Calculated properties

Within PET-MAD-S 1.6+D3(BJ) (machine-learned potential), a (11-20)-oriented surface of MgZnO2 (magnesium zinc oxide) in P3m1 (6.6 Å thin film) is found to have a γ_surf of 1.54 J/m2. Within PBEsol, a (0 0 1)-oriented surface of TiMo2Si6 (titanium molybdenum silicide) in C222 (19.4 Å thin film) is found to have a γ_surf of 2.32 J/m2. Within PBE+D3(BJ), a (1 0 1)-oriented surface of BaCu2As2 (barium copper arsenide) in I4/mmm (3.9 Å thin film) (remark: doubtful: it includes the strain energy of another functional's geometry) is found to have a γ_surf of 0.97 J/m2. A (1 0 0)-oriented surface of MnP (manganese phosphide) in Pnma (7.8 Å thin film) was studied in r2SCAN (remark: doubtful: it includes the strain energy of another functional's geometry), where its γ_surf equals 2.77 J/m2.